{"compound": "2D heterojunction of monolayer ZrS2 and polar α-In2Se3-structured monolayer Ga2Se3", "system": "1×1 on 1×1, polar layer lattice-matched by strain and polarized toward ZrS2, contact on its tetrahedral side", "method": "rev-vdW-DF2", "remark": "not checked against measurements; rough, as the gap is nearly or fully closed", "E_v(ZrS2) − E_v(polar layer) [eV]": -1.141, "top of the ZrS2 valence band referred to the vacuum level under the polar layer [eV]": -6.967, "CBM offset ΔE_CBM of ZrS2 referenced to the polar layer [eV]": -0.966, "E_C of ZrS2 relative to E_vac on the polar-layer side of the stack [eV]": -5.884}
{"compound": "H2O2 → OH + OH (gas phase)", "system": "parent molecule: hydrogen peroxide", "method": "B2GP-PLYP-D3(BJ)//ωB97X-D3(BJ)", "remark": "not checked against measurements", "energy required to break the bond at T = 0 K [eV]": 1.91}